According to PBEsol+D3, monoclinic Ag2HgS2Se2Sn (No. 5) (remark: doubtful: it includes the strain energy of another functional's geometry) has a mixing energy relative to Ag2HgSnS4 and Ag2HgSnSe4 in the I-42m structure of -1.128 meV/atom.